DFT results

Mg3ZnSe4 in Amm2 (-1% biaxial strain in the (010) plane) was studied in optPBE-vdW, where its V/N equals 27 Å³ per atom.
Within rVV10, Bi1 H1 S2 in C2/m, #12 is found to have a crystal density of 4.752 g/cm^3, an average nearest-neighbor distance of 2.063 Å, an a of 16.44 Å, a b of 4.137 Å, a c lattice constant of 5.638 Å and a conventional unit-cell parameter β of 92.30 degrees.
Within PBEsol+D3(BJ), B3 N2 P1 in I-4m2, #119 (remark: doubtful) is found to have a hole eff. mass (directional harmonic avg.) of 0.280 mₑ.
the Pt-Co compound Pt2Co3 in R-3m, #166 (at the lattice parameters of Pt2Cu3) was studied in r2SCAN, where its DOS within ~0.2 eV of EF equals 0.838 states/eV per atom, its spin polarisation near the Fermi level equals -61.65 % and its max. atomic spin moment ms equals 2.090 Bohr magnetons.
Within LAK, Rb2PoBr6 in I4/m is found to have a formation energy of -1.4 eV atom⁻¹.
PdAgO2 (palladium silver oxide) in Pmmm, #47 (biaxially strained by -2% in the (001) plane) was studied in r2SCAN, where its DOS within ~0.2 eV of EF equals 0.442 states/eV per atom, its average Fermi velocity equals 3.242 10⁵ m/s, its elastic strain energy equals 5.327 meV per atom and its avg. in-plane stress (+ = tension) equals -3.045 GPa.
Within r2SCAN, the Pd-Ga compound Pd3Ga in Pm-3m, #221 is found to have a DOS within ~0.2 eV of EF of 0.839 states/eV per atom and an average Fermi velocity of 3.450 10⁵ m/s.
Within LDA, B1 SrSe is found to have a longitudinal wave speed cL in a polycrystal of 4.381 km s⁻¹, a polycrystalline transverse sound velocity of 2.561 km s⁻¹ and a Debye temperature from elastic constants of 275.7 K.
TiF (titanium fluoride) in R-3m, #166 (under 1.5 GPa) was studied in r²SCAN+D3(BJ), where its a equals 2.935 Å, its c lattice constant equals 20.26 Å, its crystal density equals 4.407 g/cm^3, its average nearest-neighbor distance equals 2.086 Å, its shortest F nearest-neighbour distance equals 2.086 Å and its longest F–neighbour distance in the first coordination sphere equals 2.086 Å.
Within PBEsol, the Ta-Cu-Ag-Al compound Ta4Cu3AgAl4 in P2/m, #10 is found to have a longitudinal wave speed cL in a polycrystal of 5.502 km s⁻¹, a polycrystalline transverse sound velocity of 3.176 km s⁻¹ and a Debye temperature from elastic constants of 429.3 K.
Within vdW-DF2, GaAlB2P4 in Amm2 (-3% biaxial strain in the (001) plane) (remark: without LO-TO splitting) is found to have a highest Γ-point phonon frequency of 656 cm⁻¹.
ordered Ga0.4Al0.6P0.8As0.2 in Imm2, #44 (under 4 GPa) was studied in GW (G₀W₀@r²SCAN), where its theoretical Eg^dir equals 2.303 eV.